First-principles data

gaseous W(OH)2, name: dihydroxotungsten
functional: ωB97M-V//ωB97X-D3(BJ)
remark: a ground state's spin is unsure
W 6s AO contribution to the ionized MO (vertical ionization): 65 %
W 5d AO contribution to the ionized MO (vertical ionization): 34 %
r.m.s. radius of the orbital that loses an electron on vertical ionisation: 1.7 Å

gaseous WOBr, name: bromooxotungsten
functional: ωB97M-V//ωB97X-D3(BJ)
W 6s AO contribution to the ionized MO (vertical ionization): 40 %
W 5d AO contribution to the ionized MO (vertical ionization): 36 %
O 2p AO contribution to the ionized MO (vertical ionization): 10 %
Br 4p AO contribution to the ionized MO (vertical ionization): 7 %
contribution from outside the free atoms' occupied shells to the orbital emptied by vertical ionisation: 6 %
r.m.s. radius of the orbital that loses an electron on vertical ionisation: 1.6 Å